First-principles data

Ca-doped polar orthorhombic HfO2 (Pca2₁) with Ca on 6.25% of cation sites and charge-compensating vacancies on 3.12% of O sites, (111) thin film, in-plane biaxial strain -2%, one Hf30Ca2O62 quasirandom supercell, homogeneous ferroelectric switching along the Pbcm path in which O²⁻ penetrates the cation planes | GGA-PBEsol (remark: the same calculation in r2SCAN+rVV10 missed its lab check; real films switch at far lower fields) | Ec (intrinsic, max. path slope, forward) 17.4 MV/cm | Ec,int from the path's maximum slope, backward direction 19.6 MV/cm
the reaction Ni(CO)4* → Ni(CO)3* + CO* on Al/Ni-terminated NiAl(110) precovered with 4.3 CO per nm², 0.94 nm² cell | optB88-vdW//rev-vdW-DF2 (remark: the same calculation in rev-vdW-DF2 missed its lab check on clean surfaces' barriers; an adsorbed state may be short-lived; it may split as it lands) | activation barrier relative to the adsorbed reactant 0.01 eV